Compound & Symmetry & Method & Remark & Formation energy from the elements [eV/atom] & lab value \\
\hline
O6 Pb2 Pd1 Zn1 & R3, no. 146 & SevenNet-0 (machine-learned potential) & - & -0.9 & - \\
Pb1 S1 Se1 Zn1 & P-6m2, no. 187 & PET-OMat-S (machine-learned potential) & doubtful: it includes the strain energy of another functional's geometry & -0.4 & - \\
barium titanium sulfide & Amm2, no. 38 & SevenNet-l3i5 (machine-learned potential) & - & -1.6 & - \\
Ag1 Au2 In1 & Amm2, no. 38 & DFT-PBEsol & - & -0.1 & - \\
zirconium silicate & I-4m2, no. 119 & DFT-PBEsol & - & -2.9 & ZrSiO4 (zircon, I41/amd): formation enthalpy = -2023.8 kJ/mol (298 K) \\
Ca1 Hf1 La2 O6 & P2₁/c, no. 14 & MACE-MPA-0 (machine-learned potential) & - & -3.6 & - \\
Ge3 Si4 Sn1 & P3m1, no. 156 & DFT-PBE & doubtful: it includes the strain energy of another functional's geometry & 0.1 & - \\
Ni2CuAl3 & Pm & MACE-MPA-0 (machine-learned potential) & - & -0.3 & - \\
Mo2 Se3 Te5 W2 & P3m1, no. 156 & rev-vdW-DF2 & - & -0.3 & - \\
Cd4 S3 Se1 & C2/m, no. 12 & DFT-r2SCAN & - & -0.7 & - \\
Co2 Ni1 Rh1 & Pmm2, no. 25 & r²SCAN+rVV10 & doubtful: it includes the strain energy of another functional's geometry & 0.0 & - \\
fluorite-type Al₂Cu & - & SevenNet-0 (machine-learned potential) & - & -0.2 & Al2Cu (I4/mcm): formation enthalpy = -9.75 kcal/mol (298 K) \\
Ag1 Mg1 Zn2 & Fm-3m, no. 225 & MACE-MPA-0 (machine-learned potential) & - & -0.1 & - \\
SnGeSTe & R3m & LAK & doubtful: it includes the strain energy of another functional's geometry & -0.1 & - \\
AgGa4 & P-6m2 & DFT (LDA) & - & 0.0 & - \\
Ge4 Se3 Sn2 Te3 & Cm, no. 8 & LAK & doubtful: it includes the strain energy of another functional's geometry & 0.0 & - \\